According to DFT (LDA), the (100) surface of MoWSi4 in Cmmm (9.0 Å film) has a N(E) within ~0.2 eV of EF of 0.451 states/eV per atom.
According to DFT (LDA), the (100) surface plane of ordered W₀.₅Mo₀.₅N in Pnnm (4.9 Å thick film) has a N(E) within ~0.2 eV of EF of 0.451 states/eV per atom.
At the rev-vdW-DF2 level, brucite-type H₂CoO₂ shows a N(E) within ~0.2 eV of EF of 0.918 states/eV per atom, a spin polarization ratio near the Fermi energy of -99.88 % and a highest spin magnetic moment among all atomic sites of 2.612 μB.
At the DFT-PBEsol level, ordered Hf₀.₂₅Ti₀.₇₅N in C2/m shows a N(E) within ~0.2 eV of EF of 0.399 states/eV per atom.
According to DFT-PBE, the (110) surface plane of ordered Hf₀.₅Ti₀.₅C in P4/mmm (8.9 Å thick film) has a N(E) within ~0.2 eV of EF of 0.172 states/eV per atom.
At the DFT-PBEsol level, the (001) surface plane of AuGa in Pnma (9.4 Å thick film) (remark: doubtful) shows a N(E) within ~0.2 eV of EF of 0.382 states/eV per atom.
At the DFT-PBEsol level, the (010) surface plane of Ti₂CN in Cmmm (17.0 Å thick film) shows a N(E) within ~0.2 eV of EF of 0.283 states/eV per atom.
At the RPBE level, NbIr₃ in Pm-3m shows a N(E) within ~0.2 eV of EF of 0.398 states/eV per atom and an average Fermi velocity of 5.981 10⁵ m/s.
According to DFT-PBEsol, the (11-20) surface of InGaTe2 in R-3m (6.3 Å film) has a N(E) within ~0.2 eV of EF of 0.304 states/eV per atom.
According to DFT-PBEsol, ThGe₂ in I4₁/amd has a N(E) within ~0.2 eV of EF of 0.578 states/eV per atom.
At the DFT-r2SCAN level, NbW2S6 in Cm shows a N(E) within ~0.2 eV of EF of 0.302 states/eV per atom.
At the PBE+D3(BJ) level, BaSrZnAs₂ in P3m1 (remark: doubtful) shows a N(E) within ~0.2 eV of EF of 0.151 states/eV per atom.
According to PBE+D3(BJ), CsCl-type AuMg has a N(E) within ~0.2 eV of EF of 0.281 states/eV per atom and an average Fermi velocity of 13.37 10⁵ m/s.
At the DFT-PBE level, the (11-20) surface plane of KTiS₂ in R-3m (7.3 Å thick film) shows a N(E) within ~0.2 eV of EF of 0.423 states/eV per atom, a spin polarization ratio near the Fermi energy of 41.50 % and a highest spin magnetic moment among all atomic sites of 0.841 μB.
According to DFT-r2SCAN, the (001) surface plane of WIrO₄ in P2₁/c (5.2 Å thick film) has a N(E) within ~0.2 eV of EF of 0.562 states/eV per atom.
At the r2SCAN+rVV10 level, 3R-NbS₂ in R3m shows a N(E) within ~0.2 eV of EF of 0.831 states/eV per atom and an average Fermi velocity of 2.517 10⁵ m/s.
At the DFT-PBEsol level, the (100) surface of TaW2 in Fmmm (4.8 Å film) (remark: doubtful: the cells may differ in a second way, such as a distortion that only some of them made, so their differences needn't come from the stated change) shows a N(E) within ~0.2 eV of EF of 1.401 states/eV per atom.
According to BLYP, the (010) surface of TiTaSi4 in Amm2 (7.1 Å film) has a N(E) within ~0.2 eV of EF of 0.467 states/eV per atom.
At the DFT-PBE level, the (11-20) surface plane of MoP in P-6m2 (11.3 Å thick film) shows a N(E) within ~0.2 eV of EF of 0.748 states/eV per atom.
According to r2SCAN+D3(BJ), a 2D sheet of CuSnO₂ in P4mm (number of layers: 1) has a N(E) within ~0.2 eV of EF of 0.217 states/eV per atom.
According to DFT-PBE, a (0001) thin film of Pb (approx. thickness 12 Å, Ge instead of the outermost Pb) has a N(E) within ~0.2 eV of EF of 0.434 states/eV per atom.
At the DFT-PBE level, the (110) surface plane of TiCu₂Al in P4mm (4.1 Å thick film) shows a N(E) within ~0.2 eV of EF of 0.854 states/eV per atom.
At the DFT-PBEsol level, the (10-10) surface plane of hcp Ru in P6₃/mmc (14.1 Å thick film) shows a N(E) within ~0.2 eV of EF of 1.272 states/eV per atom.
According to DFT-PBEsol, the (0001) surface of D019 Ti3In in P63/mmc (7.1 Å film) has a N(E) within ~0.2 eV of EF of 2.205 states/eV per atom.